Calculated properties

r²SCAN gives the (110) surface of LiIn2Ga4 (space group Fmmm) a work function φ of 4.10 eV.
PBEsol gives orthorhombic Ni₂InP (101) (space group Pmmn, orthorhombic) (non-spin-polarized) a work function φ of 4.50 eV.
PBEsol gives the (10-12) surface of TiTaN2 (space group P63/mmc) a work function φ of 3.97 eV.
r²SCAN gives the (111) surface of Fe2Al3Si (space group Fd-3m) a work function φ of 4.44 eV.